Simulation summary

RPBE//rev-vdW-DF2 predicts that Pt(CH₃)₂(CO)₂ on Si-terminated PtSi(011) (cell axes b < a < c) pre-covered with 5.7 I/nm² (surface cell area 1.58 nm²) (remark: the same calculation in rev-vdW-DF2 missed its lab check on clean surfaces; the surface itself rearranges) has an adsorption energy (negative if bound) of 0.28 eV.
r2SCAN+rVV10 predicts that MoCl5 adsorbed on bare GaAs(110) (coverage 0.74 per nm², intact) (remark: this method missed its lab check; partly dissociated, with a bond stretched by over 18%) has an adsorption energy (negative if bound) of -2.14 eV.
RPBE//rev-vdW-DF2 predicts that N2H4 adsorbed on Mo(321) precovered with 1.2 C6H6 per nm² (1.67 nm² cell) (remark: the same calculation in rev-vdW-DF2 missed its lab check on clean surfaces) has an adsorption energy (negative if bound) of -0.96 eV.
rev-vdW-DF2//r2SCAN+rVV10 gives N adatom on F-terminated Si(111) (one F per top-layer Si atom) (adsorbate loading of 0.87 per nm²) (remark: not checked against measurements; an idealized termination) an adsorption energy (negative if bound) of -4.54 eV and an adsorption energy (against half a free N2 molecule) of 0.61 eV.
rev-vdW-DF2 gives adsorbed HBr on bare Au(111) (molecularly adsorbed at 0.86 per nm²) (remark: the same calculation in r2SCAN+rVV10 missed its lab check; the real surface's reconstruction is left out) an adsorption energy (negative if bound) of -0.25 eV.
rev-vdW-DF2//r2SCAN+rVV10 predicts that acetic acid adsorbed on GaN(10-10), with one OH on each top Ga and one H on each top N (coverage 1.01 per nm², intact) (remark: not checked against measurements) has an adsorption energy (negative if bound) of -0.87 eV.
optB88-vdW//rev-vdW-DF2 gives Ir(CH₂CHCH₂)(CO)₃ adsorbed on Ir(211) with a precoverage of 7.7 CO nm⁻² (surface cell area 1.82 nm²) (remark: the same calculation in rev-vdW-DF2 missed its lab check on clean surfaces; an adsorbed state may be short-lived; it may split as it lands) an adsorption energy (negative if bound) of -2.53 eV and a change in adsorption energy from the clean surface (positive if weaker) of 1.30 eV.
rev-vdW-DF2 predicts that SiH₃Cl adsorbate on Ni/Si-terminated NiSi(111) with a preadsorbed iPr-dad density of 0.6 nm⁻² (1.54 nm² cell, iPr-dad: 1,4-diisopropyl-1,4-diazabutadiene) (remark: this method missed its lab check on clean surfaces; an adsorbed state may be short-lived) has an adsorption energy (negative if bound) of -0.38 eV.